Simulation summary

formula; case; theory; remark; average a-axis dynamical effective charge of lithium [e]; average Born effective charge of Li along the b axis [e]; mean lithium Born dynamical charge along c [e]; average a-axis dynamical effective charge of titanium [e]; average Born effective charge of Ti along the b axis [e]; mean titanium Born dynamical charge along c [e]
8-formula-unit perovskite SrTiO3 cell containing 1 Bi and 1 Li in place of Sr atoms; stress-free P4mm structure, most stable ordering found, pseudocubic frame with a ≤ b ≤ c; PBEsol on r²SCAN+rVV10 geometries; not checked against measurements; 1.11; 1.11; 1.10; 6.70; 6.70; 5.75